Calculated properties

BiTl2Br5 [Pnma] by r²SCAN+rVV10 -> formation enthalpy -0.9 eV atom⁻¹
Sb2S3 [P2_1/m] by r²SCAN+rVV10 -> formation enthalpy -0.3 eV atom⁻¹ [experimental value: Sb2S3 (amorphous, orange): formation enthalpy -36 kcal/mol (298 K)]
Tl3MgCa2 [P4/mmm] by r²SCAN -> formation enthalpy -0.4 eV atom⁻¹
PdCa3 [Pnma] by r²SCAN -> formation enthalpy -0.4 eV atom⁻¹
Ga3Pd5 [Cmmm] by r²SCAN -> formation enthalpy -0.6 eV atom⁻¹
K2P2O5 [P-1] by r²SCAN -> formation enthalpy -2.3 eV atom⁻¹
MgLi2H4 [Imma] by r²SCAN+rVV10 -> formation enthalpy -0.4 eV atom⁻¹
RbAsO2 [I-4] by PBEsol -> formation enthalpy -1.5 eV atom⁻¹
TaBa2TlO6 [I4/m] by r²SCAN -> formation enthalpy -2.7 eV atom⁻¹
CrAlLi6O4F4 [P2/c] by r²SCAN+U -> formation enthalpy -3.0 eV atom⁻¹
YTeSe [Immm] by r²SCAN+rVV10 -> formation enthalpy -1.7 eV atom⁻¹
Pb2InNb3O10 [Pmc21] by r²SCAN -> formation enthalpy -2.3 eV atom⁻¹
PtMgSi [Pnma] by r²SCAN -> formation enthalpy -0.8 eV atom⁻¹
HoZnCH [P4/nmm] by r²SCAN -> formation enthalpy -0.2 eV atom⁻¹
BeLi2SiS4 [P-42m] by r²SCAN -> formation enthalpy -1.2 eV atom⁻¹
LiSrP [Pnma] by PBEsol -> formation enthalpy -1.0 eV atom⁻¹
Sc3SbO7 [R-3] by r²SCAN -> formation enthalpy -3.1 eV atom⁻¹
MgEu3Si2O8 [P2_1/c] by r²SCAN -> formation enthalpy -3.2 eV atom⁻¹
Tl2Sb [I4/mcm] by r²SCAN -> formation enthalpy 0.0 eV atom⁻¹
rhabdophane-type YPO4 by r²SCAN -> formation enthalpy -3.3 eV atom⁻¹
ZrCu2Br6 [R-3] by r²SCAN+rVV10 -> formation enthalpy -1.0 eV atom⁻¹
TaSbO4 [C2/c] by r²SCAN+D4 -> formation enthalpy -2.5 eV atom⁻¹
InPt4NiP [P4/mmm] by r²SCAN -> formation enthalpy -0.5 eV atom⁻¹
ZnCdAg6 [Fm-3m] by PBEsol -> formation enthalpy 0.0 eV atom⁻¹